Simulation summary

amorphous In-Ga-Zn oxide (In:Ga:Zn = 3:1:1), O atom (bonded to 2 In and 1 Zn; 3.55 Å from the defect) at interstitial H (charge +1; as a hydroxyl; nearest metals Ga at 2.4 Å, Zn at 2.4 Å, Zn at 2.7 Å, In at 3.0 Å and In at 3.2 Å)
functional: LAK on r2SCAN geometries
remark: such values missed their lab check; a learned potential made the glass; the sign means little, as η is near 1
quadrupole coupling C_Q of ¹⁷O: 4.14 MHz